Calculated properties

Compound & Symmetry & System & Functional & Density of states within about 0.4 eV of the Fermi energy [states/eV per atom] \\
\hline
Cu2SiSe3 & No. 44 & neutral Ar interstitial, 30-atom cell & HSE06 & 0.020 \\